Simulation summary

HSE06 gives AgCu₃O₄ [P2/m] a computed smallest direct band-gap energy Eg,dir of 1.62 eV, a ρ of 6.42 g/cc and a ΔE vs. competing phases of 48 meV atom⁻¹.

HSE06 predicts that Sr₁₀Ca₂Ga₄Al₁₀O₃₂Te [I4̄] has a computed smallest direct band-gap energy Eg,dir of 2.49 eV and a computed band gap in the presence of spin-orbit coupling of 2.29 eV.

HSE06 predicts that AsS₃ [R3̄c] has a computed smallest direct band-gap energy Eg,dir of 3.18 eV.

HSE06 gives Ba₅Ir₂O₁₂ [R3̄m] a computed smallest direct band-gap energy Eg,dir of 1.10 eV.